DFT results

formula, space group, functional, ε_2^inter(0.5 eV), ε_2^inter(0.75 eV), ε_2^inter(1 eV), ε_2^inter(1.25 eV), ε_2^inter(1.5 eV), ε_2^inter(2 eV)
Ca8PtZn2, C2/m, r2SCAN meta-GGA, 65, 40, 25, 17, 15, 8.4